Calculated properties

We ran r²SCAN on SrZnAsH (P4/nmm, #129) and found that its lowest formation energy of an AB + BA antisite defect pair is 3.48 eV. We ran r²SCAN on the (102) surface of ZnGa2SiP4 (I-42m) and found that its IP is 5.62 eV. When a RuIrP₂(011) slab (P2₁/m, #11) is calculated with r²SCAN, the adsorption energy of intact H₂ (r²SCAN) is -0.06 eV. We ran r2SCAN+rVV10 on a Pd₄PtIn₂Al(110) slab (Pbam, #55) and found that its surface energy γ is 1.69 J/m2.